Computed values

When the (110) surface of MgSc3Fe2 (P4/mmm) (6.6 Å film) is calculated with PBEsol, the work function is 3.76 eV.
We ran r²SCAN on a Co$_{8}$In(001) slab (I4/mmm) (5.3 Å film) and found that its work function is 4.28 eV.